Simulation summary

Calculations on [Fe(C5H7O2)2(H2O)2]+ in aqueous media (octahedral, sextet, ligand bound by 4 carbonyl O; ligand, in any protonation state: acetylacetonate) with B3LYP-D4/C-PCM with no outer waters yield a shortest bond length from Fe to the ligand's carbonyl O of 1.963 Å, a longest bond length from Fe to the ligand's carbonyl O of 1.990 Å, a distance from Fe to the nearest coordinated water oxygen of 2.147 Å and a max. iron–water bond length r(Fe–Ow) of 2.159 Å.